Computed values

[rev-vdW-DF2] SiH3N(CH3)2 adsorbed on the Si/Ti-terminated Ti5Si3(0001) surface (remark: this method missed its lab check; the program warned about an electronic state): adsorption energy (negative if bound) = -3.05 eV, formation energy (against CH4(g), NH3(g), SiH4(g) and H2(g)) = -1.43 eV
[rev-vdW-DF2//r2SCAN+rVV10] SiH(NMe2)3 adsorbed on α-cristobalite SiO2(101) with 4.9 F per nm², molecular adsorption, coverage 0.61 nm⁻² (remark: not checked against measurements): adsorption energy (negative if bound) = -0.51 eV
[r2SCAN+rVV10//rev-vdW-DF2] Co(CO)4 on Co/Si-terminated CoSi(100) with 5.1 preadsorbed CH3 per nm², simulation cell of 1.17 nm² in the surface plane (remark: the same calculation in rev-vdW-DF2 missed its lab check on clean surfaces; a pose with a barely broken bond is lower; an adsorbed state may be short-lived; it may split as it lands; the slab's lower magnetic state isn't used): adsorption energy (negative if bound) = -2.16 eV
[RPBE-D3//r2SCAN+rVV10] SiMe3(OMe) adsorbed on bare monoclinic HfO2(-111), coverage 0.76 per nm², intact (remark: not checked against measurements): adsorption energy (negative if bound) = -1.09 eV
[ωB97M-V//r2SCAN+rVV10] MoCl5 over hydroxylated h-La2O3(0001) (hexagonal, 10.0 OH per nm²), molecular adsorption, coverage 0.83 nm⁻² (remark: not checked against measurements; one of several forms of this termination; the surface is metastable, as it has a lower form; a bond of the surface opens): adsorption energy (negative if bound) = -4.77 eV
[r2SCAN+rVV10//rev-vdW-DF2] SiH4 adsorbed on Si-terminated C54-TiSi2(111) precovered with 3.9 (Cp) per nm², simulation cell of 1.82 nm² in the surface plane (remark: the same calculation in rev-vdW-DF2 missed its lab check on clean surfaces; the layer has a lower arrangement that the search missed): adsorption energy (negative if bound) = -0.26 eV
[r2SCAN+rVV10//rev-vdW-DF2] AlBr3 adsorbed on Al-terminated D023-ZrAl3(110) (remark: the same calculation in rev-vdW-DF2 missed its lab check): adsorption energy (negative if bound) = -2.46 eV, formation energy (against Al(s), HBr(g) and H2(g)) = -5.59 eV
[r2SCAN+rVV10//rev-vdW-DF2] N2H4 adsorbed on Ir(111) precovered with 1.9 (EtCp) per nm², 1.61 nm² cell (remark: the same calculation in rev-vdW-DF2 missed its lab check on clean surfaces): adsorption energy (negative if bound) = -1.49 eV
[ωB97M-V//r2SCAN+rVV10] CF2 on fluorinated anatase TiO2(001) (4.7 terminal F/nm²), molecular adsorption, coverage 0.78 nm⁻² (remark: not checked against measurements; distant slab atoms move, so it may depend on the cell's size; the real surface's reconstruction is left out; at best metastable, as a reacted form is lower in r2SCAN+rVV10): adsorption energy (negative if bound) = -1.11 eV
[r2SCAN+rVV10//rev-vdW-DF2] HCl adsorbed on Si-terminated tetragonal WSi2(112) precovered with 7.2 N per nm², 1.24 nm² cell (remark: the same calculation in rev-vdW-DF2 missed its lab check on clean surfaces; the surface itself rearranges; an adsorbed state may be short-lived): adsorption energy (negative if bound) = -0.36 eV, change in adsorption energy from the clean surface (positive if weaker) = -0.07 eV
[RPBE//rev-vdW-DF2] HI adsorbed on Ru(0001) precovered with 2.0 CH2CHCHCH2 per nm², 1.02 nm² cell (remark: the same calculation in rev-vdW-DF2 missed its lab check on clean surfaces): adsorption energy (negative if bound) = 0.05 eV
[HSE06-D3//r2SCAN+rVV10] aniline adsorbed on GaN(0001), with three F for every four top Ga atoms, molecular adsorption, coverage 0.95 nm⁻² (remark: not checked against measurements; the slab has an unscreened polarization field; a bond of the surface opens): adsorption energy (negative if bound) = -3.42 eV
[r2SCAN+rVV10//rev-vdW-DF2] Rh(C2H4)2(O2C5H7) adsorbed on CO-precovered Rh(111) at 7.6 CO nm⁻², 1.57 nm² cell, acac: acetylacetonate (remark: the same calculation in rev-vdW-DF2 missed its lab check on clean surfaces; the slab's lower magnetic state isn't used): adsorption energy (negative if bound) = -2.57 eV
[HSE06-D3//r2SCAN+rVV10] GeH4 adsorbate on bixbyite In2O3(111) bearing 3.4 bridging F per nm² from fluorination, molecular adsorption, coverage 0.56 nm⁻² (remark: not checked against measurements; at best metastable, as a reacted form is lower in r2SCAN+rVV10): adsorption energy (negative if bound) = -0.55 eV
[r2SCAN+rVV10//rev-vdW-DF2] C2H2 adsorbed on the Co/Si-terminated CoSi2(110) surface (remark: the same calculation in rev-vdW-DF2 missed its lab check): adsorption energy (negative if bound) = -3.03 eV, formation energy (against CH4(g) and H2(g)) = 1.88 eV
[rev-vdW-DF2//r2SCAN+rVV10] RuCp2 adsorbed on Si(100)-(2×1), with one Br on each dimer atom, molecular adsorption, coverage 0.85 nm⁻² (remark: not checked against measurements): adsorption energy (negative if bound) = -0.52 eV
[rev-vdW-DF2] CH3 adsorbate on the Si-terminated (011) surface of IrSi (axis setting b < a < c) precovered with 12.7 Si atoms per nm², simulation cell of 1.57 nm² in the surface plane (remark: this method missed its lab check on clean surfaces): adsorption energy (negative if bound) = -2.80 eV, change in adsorption energy from the clean surface (positive if weaker) = -0.09 eV
[r2SCAN+rVV10] Ti(OiPr)4 adsorbed on bare β-Si3N4(0001), coverage 0.67 per nm², intact (remark: not checked against measurements; the surface is metastable, as it has a lower form): adsorption energy (negative if bound) = -6.26 eV
[r2SCAN+rVV10] AsH3 adsorbed on Ge(100)-(2×1), with one OH and one H on each dimer, and every OH on the same side of the row, coverage 0.78 per nm², intact (remark: not checked against measurements): adsorption energy (negative if bound) = -0.31 eV
[r2SCAN+rVV10//rev-vdW-DF2] CH3OH adsorbed on the Mo(321) surface precovered with 6.3 × 10^14 Br atoms/cm², simulation cell of 1.11 nm² in the surface plane (remark: the same calculation in rev-vdW-DF2 missed its lab check on clean surfaces): adsorption energy (negative if bound) = -0.95 eV, change in adsorption energy from the clean surface (positive if weaker) = 0.25 eV
[optB88-vdW//rev-vdW-DF2] SiCl4 adsorbed on Si-terminated Mo3Si(110) precovered with 3.7 N(CH3)2 per nm², 1.35 nm² cell (remark: the same calculation in rev-vdW-DF2 missed its lab check on clean surfaces; the search may have missed a lower arrangement of the layer): adsorption energy (negative if bound) = -0.44 eV, change in adsorption energy from the clean surface (positive if weaker) = 0.10 eV
[HSE06-D3//r2SCAN+rVV10] RuO4 adsorbed on hydroxylated wurtzite ZnO(0001), with 5.6 bridging OH per nm², coverage 0.92 per nm², intact (remark: not checked against measurements; the program warned about an electronic state; the gap nearly closes, so it's sensitive to the cell and method; the slab has an unscreened polarization field; a bond of the surface opens): adsorption energy (negative if bound) = -0.58 eV
[optB88-vdW//rev-vdW-DF2] CH3C(CH2)CH3 adsorbed on Al/Cu-terminated θ-CuAl2(101) (remark: the same calculation in rev-vdW-DF2 missed its lab check): adsorption energy (negative if bound) = -0.52 eV, formation energy (against CH4(g) and H2(g)) = 2.75 eV
[r2SCAN+rVV10] TaCl5/GaAs(110) adsorption system with a bare substrate, molecular adsorption, coverage 0.74 nm⁻² (remark: this method missed its lab check): adsorption energy (negative if bound) = -1.54 eV
[rev-vdW-DF2] cyclo[CH2CH2CH2CH2CHCH] adsorbed on Mo/Si-terminated tetragonal MoSi2(110) (remark: this method missed its lab check): adsorption energy (negative if bound) = -1.35 eV, formation energy (against CH4(g) and H2(g)) = 3.87 eV
[optB88-vdW//rev-vdW-DF2] Al(Me-amd)Cl2 adsorbed on Al/Ru-terminated RuAl(110), Me-amd: N,N'-dimethylacetamidinate (remark: the same calculation in rev-vdW-DF2 missed its lab check): adsorption energy (negative if bound) = -2.15 eV, formation energy (against Al(s), CH4(g), NH3(g), HCl(g) and H2(g)) = -1.56 eV
[RPBE//rev-vdW-DF2] Al(CH3)2Cl adsorbate on Ni2Al3(10-11), Al-terminated (remark: the same calculation in rev-vdW-DF2 missed its lab check): adsorption energy (negative if bound) = -0.93 eV, formation energy (against Al(s), CH4(g), HCl(g) and H2(g)) = -0.68 eV
[optB88-vdW//rev-vdW-DF2] ScCl3 on Al/Sc-terminated Al3Sc(111) with 3.4 preadsorbed CH3CH(CH2)CH3 per nm², simulation cell of 1.16 nm² in the surface plane (remark: the same calculation in rev-vdW-DF2 missed its lab check on clean surfaces; the layer rearranges into a higher form than its reference, and a lower one may exist): adsorption energy (negative if bound) = -1.46 eV, change in adsorption energy from the clean surface (positive if weaker) = 1.60 eV
[optB88-vdW//rev-vdW-DF2] SiH4 on Si-terminated NiSi2(111) with 13.0 Ni atoms per nm² preadsorbed, simulation cell of 1.15 nm² in the surface plane (remark: the same calculation in rev-vdW-DF2 missed its lab check on clean surfaces): adsorption energy (negative if bound) = -1.33 eV
[ωB97M-V//r2SCAN+rVV10] pyridine adsorbed on 4H-SiC(000-1), with one H on each top C atom, molecular adsorption, coverage 1.02 nm⁻² (remark: not checked against measurements): adsorption energy (negative if bound) = -0.49 eV
[optB88-vdW//rev-vdW-DF2] TiCl4* on Al-terminated Al3Ti(110) precovered by CH3CH(CH2)CH3* at 3.6 nm⁻², simulation cell of 1.4 nm² in the surface plane (remark: the same calculation in rev-vdW-DF2 missed its lab check on clean surfaces): adsorption energy (negative if bound) = -0.82 eV
[optB88-vdW//rev-vdW-DF2] NiCp(NO) adsorbed on Ni/Si-terminated NiSi(111) precovered with 4.3 I per nm², 1.16 nm² cell (remark: the same calculation in rev-vdW-DF2 missed its lab check on clean surfaces; the layer rearranges into a higher form than its reference, and a lower one may exist): adsorption energy (negative if bound) = -2.23 eV, change in adsorption energy from the clean surface (positive if weaker) = 0.63 eV